Calculated properties

At the transition-state theory on optB88-vdW//r2SCAN+rVV10 level, MoO2Cl2 adsorbed on a full inhibitor layer of acetylacetone (enol) (bound by Hacac + OH* → C5H7O2* + H2O; 2.0 per nm²), less one molecule per cell, on a-TiO2 (4.1 OH/nm²) (1.46 nm² cell) (remark: not checked against measurements; a better pose may have been missed; one patch of a glass that a learned potential made; with estimated vibrations) shows an Arrhenius parameter Ea of molecular desorption at 400 °C of 1.06 eV, a lg(k_des/s⁻¹), molecular desorption, T = 250 °C of 6.9, a lg(k_des/s⁻¹), molecular desorption, T = 400 °C of 9.2 and a lg(k_des/s⁻¹), molecular desorption, T = 550 °C of 10.6.
At the HSE06 hybrid DFT level, the La_{Si} defect in zinc-blende GeSi (remark: not converged with the cell's size; a charge may not be stable; not checked against measurements) shows a zero-phonon line (ZPL) for electron capture at q = 0 of 0.56 eV, a lattice relaxation energy for electron capture by the 0 charge state of 0.25 eV, an average phonon energy for electron capture in charge state 0 of 19 meV, a lower bound on the Huang–Rhys factor S for electron capture in charge state 0 of 13.3, a classical electron capture barrier for charge state 0 of 0.09 eV and a peak photon energy emitted if electron capture by the 0 charge state is radiative of 0.31 eV.
According to HISS, a dangling bond of As3≡Ga• type near the GaAs(110)/HfO2 interface (0.9 Å into the GaAs from interface 1, the upper (110) face of GaAs against HfO2, Fermi level at the VBM of GaAs, against H2 molecules) (remark: one site in one model; not checked against measurements) has a defect formation energy with the hydrogen-passivated site as the starting structure, charge +1 of -0.29 eV, a defect formation energy with the hydrogen-passivated site as the starting structure, charge 0 of 0.93 eV and a defect formation energy with the hydrogen-passivated site as the starting structure, charge -1 of 2.29 eV.
At the B2GP-PLYP-D3(BJ)//ωB97X-D3(BJ) level, the gas-phase dissociative ionization e⁻ + SiH3CH2SiH2Me → CH3SiH2CH2SiH2⁺ (rearranged) + H + 2 e⁻ (parent molecule: 1,3-disilabutane) (remark: not checked against measurements) shows a thermochemical reaction threshold ΔE(0 K) of 10.08 eV.
At the PBE0-D3(BJ)//ωB97X-D3(BJ) level, the gas-phase ion-pair formation e⁻ + SnH2(vinyl) → SnH2⁺ (as loosely held pieces) + C2H3⁻ + e⁻ (remark: not checked against measurements) shows a thermochemical reaction threshold ΔE(0 K) of 9.32 eV.
At the r2SCAN+rVV10 level, one In atom on free-standing graphene with a single C vacancy whose 3 rim atoms are replaced by N (remark: this method missed its lab check) shows a binding energy at the most stable site, relative to the free atom (positive = bound) of 3.96 eV, an energy of the transition state for crossing the sheet, with the free atom as zero of 1.17 eV, a most favorable site energy measured from bulk indium of -1.32 eV, an E_f of the penetration transition state (μ_In = bulk In) of 3.81 eV, a most favourable site energy, adatom on the perfect sheet taken as zero of -3.02 eV and a ΔETS for passing through the sheet (ref. adatom on pristine sheet) of 2.11 eV.
At the ωB97M-V/SMD//B3LYP-D4 with 12 explicit outer waters and a learned potential's vibrations level, the aqueous conversion of [Ca(C4H4O6)(H2O)5] (dodecahedral, singlet, ligand bound by 2 alcohol OH and 1 carboxyl O, protonated at coordinated alcohol O ×2) to [Ca(C4H4O6)(H2O)6] (square antiprismatic, singlet, ligand bound by 1 alcohol OH and 1 carboxyl O, protonated at alcohol O and coordinated alcohol O) (balanced by liquid water; ligand, in any protonation state: L-tartrate) (remark: not checked against measurements; unsure by about 10 kJ/mol) shows a standard Gibbs free energy change at 25 °C of 20.0 kJ mol⁻¹.
According to ωB97X-D3(BJ), gaseous ScCl2(OMe)⁺ (doublet, cation of: dichloro(methoxo)scandium) has a zero-point energy of 1.105 eV, a lowest harmonic wavenumber ν̃_min of 42 1/cm and a highest vibrational frequency in the harmonic approximation of 3126 1/cm.